AgGeIrO6 (C2/c) by r2SCAN -> elastic constant (C11) 281 GPa, elastic constant (C12) 141 GPa, elastic constant (C13) 65.0 GPa, elastic constant (C22) 259 GPa, elastic constant (C23) 57.4 GPa, elastic constant (C33) 109 GPa
TiZn (P4/mmm) by r2SCAN -> resistivity times mean free path along worst axis 18.3 ×10⁻¹⁶ Ω m²
SrCa2SnO (P4/mmm) by r2SCAN -> electrons per atom (filled shells, Sn 5s) 1.7, band centre from the Fermi level (filled shells, Sn 5s) -7.15 eV, electrons per atom (filled shells, Sn 5p) 4.5, band centre from the Fermi level (filled shells, Sn 5p) -1.70 eV, electrons per atom (filled shells, O 2p) 5.4, band centre from the Fermi level (filled shells, O 2p) -4.88 eV
C8H12N6NiO6 (P2_1/c) by r²SCAN+rVV10 -> volume 9.7 Å³/atom
IrBiAs (P2_1/c) by r²SCAN shifted to the HSE06 gap -> refractive index at 589 nm (along b) 4.19, refractive index at 589 nm (at 44° from a) 4.78, refractive index at 589 nm (at 20° from c) 5.01
LaPtAl11 (C2/m) by r2SCAN -> states at the Fermi level per eV per atom of its element (La 5d) 0.67, states at the Fermi level per eV per atom of its element (La 4f) 0.18, states at the Fermi level per eV per atom of its element (Pt 5d) 0.22, states at the Fermi level per eV per atom of its element (Al 3p) 0.24
Ba2Cu2CmNbO8 (P4/mmm) by r²SCAN+U -> quadrupole coupling size (Cu) 66.9 MHz, highest NQR line (Cu) 33.4 MHz, field gradient Vzz (Nb) -7.19 ×10²¹ V/m², field gradient's asymmetry (Nb) 0.00, quadrupole coupling size (Nb) 55.7 MHz, highest NQR line (Nb) 9.28 MHz
Tb5C2Br9 (P2_1/c) by r²SCAN+rVV10 -> hole mass (at 6° from the normal to the ab plane) 6.5 m_e, hole mass (along b) 19 m_e, hole mass (at 6° from a) 31 m_e
KTl2AlF6 (Fm-3m) by r2SCAN -> mean electron effective mass 0.52 m_e
Cs3BAs2 (C2/c) by r²SCAN+rVV10 -> elastic constant (C44) 8.3 GPa, elastic constant (C55) 7.9 GPa, elastic constant (C66) 6.7 GPa, elastic constant (C15) -3.0 GPa, elastic constant (C25) 1.8 GPa, elastic constant (C35) 0.8 GPa
MgRuSn4 (I4/mcm) by r2SCAN -> states at the Fermi level 0.22 per eV per atom
K2NpTa3O12 (R-3m) by r2SCAN -> field gradient Vzz (Ta) 27.9 ×10²¹ V/m², field gradient's asymmetry (Ta) 0.07, quadrupole coupling size (Ta) 2136 MHz, highest NQR line (Ta) 457 MHz